{"formula": "ordered Hf0.5Zr0.5O2", "sg": "Pc", "case": "N in an interstitial position (N_i), net spin 0 μB at charge +3 and 1 μB at charge +2, in a metastable form at charge +2", "xc": "DD-r²SCAN", "remark": "the host also self-traps holes; such values missed their lab check", "vertical photoionization energy (hole release from charge +3) [eV]": 5.85}